Ce2Pt4ZnSn3 (P-4m2, #115), -2.25% (110) biaxial strain by PBEsol → lattice parameter a 4.469 Å, c-axis length 10.50 Å, mass per unit volume 11.76 g/cc, mean nearest-neighbour (NN) spacing 2.724 Å, shortest Sn–X distance (X in the first shell) 2.545 Å, distance from Sn to its farthest first-shell neighbor 2.633 Å